Ta<sub>3</sub>Zr<sub>2</sub>Si<sub>4</sub> [P2<sub>1</sub>/c, monoclinic] by r2SCAN => V/N 16.5 Å³ per atom
rubidium hydrogen sulfide [Cmcm, orthorhombic] by PET-OMAD-S (machine-learned potential) => V/N 24.9 Å³ per atom
Zn<sub>2</sub>IrSr [P6<sub>3</sub>/mmc, hexagonal] by r2SCAN => V/N 21.5 Å³ per atom
PtIr<sub>2</sub>Co<sub>3</sub>Ti<sub>2</sub> [C2/m, monoclinic] by MACE-MPA-0 (machine-learned potential) => V/N 13.5 Å³ per atom
AuIn2SnBi [P3m1] by PBEsol => V/N 26.7 Å³ per atom
In<sub>2</sub>GeS [I-42d, tetragonal] by HSE06 => V/N 27.9 Å³ per atom
Ni<sub>5</sub>Si<sub>2</sub> [Cccm, orthorhombic] by PBEsol => V/N 10.8 Å³ per atom
PtSrAs [I4<sub>1</sub>md, tetragonal] by r2SCAN => V/N 23.2 Å³ per atom
ordered In<sub>0.6</sub>Ga<sub>0.4</sub>P<sub>0.2</sub>Sb<sub>0.8</sub> [Imm2, orthorhombic] by PBEsol => V/N 30.2 Å³ per atom
MnTiSc<sub>2</sub>Si<sub>2</sub> [P-4m2, tetragonal] by PET-OMat-S (machine-learned potential) => V/N 16.8 Å³ per atom
PdNb<sub>8</sub> [I4/mmm, tetragonal] by r2SCAN => V/N 17.7 Å³ per atom
CoRh<sub>3</sub>Zr<sub>4</sub> [Pm, monoclinic] by SevenNet-l3i5 (machine-learned potential) => V/N 18.1 Å³ per atom
AlPt<sub>3</sub> [Pm-3m, cubic] by r2SCAN+rVV10 => V/N 14.6 Å³ per atom
monoclinic AuKCl2 [C2/m, no. 12] by GAM => V/N 37.9 Å³ per atom
Pd6HfGe4 [P-6m2] by PBEsol => V/N 15.6 Å³ per atom
Ba2Mg2AsPO [Cmcm] by GAM => V/N 24.4 Å³ per atom